First-principles data

tetragonal spinel lithium zinc niobate / hybrid DFT (HSE06) / calculated VBM–CBM gap 4.60 eV